tetragonal Y4Fe3In16 (P4/mmm, tetragonal) by DFT (r2SCAN) -> principal component of the electric field gradient at the yttrium site 1.66 ×10²¹ V/m², (V_xx − V_yy)/V_zz at the Y site 0.80
monoclinic lutetium thiophosphate (P21/c, monoclinic) by hybrid DFT (HSE06) -> computed smallest direct band-gap energy E_g,dir 3.13 eV, computed band gap including spin-orbit coupling 3.13 eV
tetragonal Ba2Mg3GaGe4 (P-4m2, tetragonal) by DFT (r2SCAN) -> mean atomic volume 24.2 Å^3/atom
triclinic C11H13CrNO5S (P-1, triclinic) by hybrid DFT (HSE06) -> computed E_g 3.16 eV
CdFe3(CO3)4 (P1) by r2SCAN+U -> electron band mass 0.90 m₀
Rb2ZnBr4 (P21/c) by DFT (r2SCAN) -> r2SCAN-calculated gap in the absence of spin-orbit effects 4.46 eV
L21 ErCu2In by DFT (r2SCAN) -> C11 144 GPa, C12 76.6 GPa, C44 57.5 GPa
rhombohedral Tl2BaSe2 (R-3m, rhombohedral) by DFT (r2SCAN) -> r2SCAN-calculated gap in the absence of spin-orbit effects 1.81 eV